unsupported 6-cation-layer (001) slab cleaved from ferroelectric o-HfO2 (Pca21), polar axis c, with 2 × (O added as a peroxide) on each face per 26 Å² cell, faces named by its polarization as cut
functional: one-shot HSE06 on r2SCAN+rVV10 orbitals and geometries
remark: not checked against measurements; the film left that phase as it relaxed, and what it became depends on the search; the k-mesh can miss a band edge
ionization energy at the positive polar face: 8.58 eV
ionization energy of the negative polar surface: 8.57 eV
EA of the positively polarized surface: 3.73 eV
electron affinity of the negative polar surface: 3.73 eV
theoretical energy band gap (counting any surface states): 4.84 eV

free-standing ZrO2 slab (parent phase: monoclinic P21/c, orientation: (011), cation layers: 8), 1 O removed per 38 Å² of each surface, with 2 Cl added in place of each
functional: r2SCAN+rVV10
remark: the same calculation in HSE06 missed its lab check; the k-mesh can miss a band edge
ionization energy (IE) from the bulk VBM to the mean vacuum level of the two faces: 8.74 eV

unsupported 12-cation-layer (110) slab cleaved from ferroelectric o-Hf0.5Zr0.5O2 (Pca21), adsorbate-free, polar along c, Hf and Zr ordered in alternate layers
functional: r2SCAN+rVV10
remark: the same calculation in HSE06 missed its lab check; the k-mesh can miss a band edge
ionization energy (IE) from the bulk VBM to the mean vacuum level of the two faces: 6.16 eV